DFT results

Task: estimate the HSE06 on r²SCAN+rVV10 geometries result for antipolar Pbca-Hf$_{0.5}$Zr$_{0.5}$O$_2$ with 6.25% of the host cations replaced by yttrium and 1.56% of the oxygen sites left vacant to compensate (film constrained in plane to the (001) net of the polar phase, biaxially strained by +1%, own lowest-energy orientation, alloy modeled by one Hf$_{15}$Zr$_{15}$Y$_2$O$_{63}$ SQS) (remark: not checked against measurements).
Answer: energy relative to the polar o-phase (Pca2_1) film -7.6 meV per formula unit

Task: estimate the r²SCAN+rVV10 result for Hf$_{0.5}$Zr$_{0.5}$O$_2$:Si (6.25 cat%) in the monoclinic P21/c phase (film constrained in plane to the (111) net of the polar phase, biaxially strained by -1%, own lowest-energy orientation, alloy modeled by one Hf$_{15}$Zr$_{15}$Si$_2$O$_{64}$ SQS) (remark: not checked against measurements; the monoclinic phase is strongly distorted).
Answer: energy relative to the polar o-phase (Pca2_1) film -4.3 meV per formula unit

Task: estimate the r²SCAN+rVV10 result for tetragonal (P42/nmc) HfO2 with Sr on 3.12% of the cation sites and compensating vacancies on 1.56% of the O sites (clamped to the polar phase's (001) plane at -3% biaxial strain, in its own lowest orientation, one quasi-random Hf31SrO63 cell) (remark: this method missed its lab check; the tetragonal cell is distorted, and is tetragonal only on average).
Answer: energy relative to the polar o-phase (Pca2_1) film 21.5 meV per formula unit

Q: What does r²SCAN+rVV10 give for tetragonal ZrO$_2$ (P42/nmc) (on a (001) polar-phase template at +2% epitaxial strain, each phase in its own minimum-energy orientation) (remark: this method missed its lab check; the tetragonal cell is distorted, and is tetragonal only on average)?
A: The energy relative to the polar o-phase (Pca2_1) film is -13.9 meV per formula unit.

Q: What does DFT (PBEsol) give for tetragonal HfO$_2$ (P42/nmc) (on a (101) polar-phase template at -2% epitaxial strain, each phase in its own minimum-energy orientation) (remark: the same calculation in r2SCAN+rVV10 missed its lab check)?
A: The energy relative to the polar o-phase (Pca2_1) film is 76.3 meV per formula unit.

Task: estimate the HSE06 on r²SCAN+rVV10 geometries result for La-doped m-Hf$_{0.5}$Zr$_{0.5}$O$_2$ (P21/c), 6.25 cat% La, with 1.56% compensating O vacancies (film constrained in plane to the (001) net of the polar phase, biaxially strained by 0%, own lowest-energy orientation, alloy modeled by one Hf$_{15}$Zr$_{15}$La$_2$O$_{63}$ SQS) (remark: not checked against measurements).
Answer: energy relative to the polar o-phase (Pca2_1) film -27.1 meV per formula unit

Task: estimate the DFT (PBEsol) result for antipolar Pbca-ZrO$_2$ with 3.12% of the host cations replaced by magnesium and 1.56% of the oxygen sites left vacant to compensate (film constrained in plane to the (111) net of the polar phase, biaxially strained by 0%, own lowest-energy orientation, alloy modeled by one Zr$_{31}$MgO$_{63}$ SQS) (remark: not checked against measurements).
Answer: energy relative to the polar o-phase (Pca2_1) film -7.1 meV per formula unit

Task: estimate the DFT (r2SCAN) result for antipolar orthorhombic Pbca HfO$_2$ with a cerium cation fraction of 6.25% (film constrained in plane to the (001) net of the polar phase, biaxially strained by +2%, own lowest-energy orientation, alloy modeled by one Hf$_{30}$Ce$_2$O$_{64}$ SQS) (remark: not checked against measurements).
Answer: energy relative to the polar o-phase (Pca2_1) film -13.9 meV per formula unit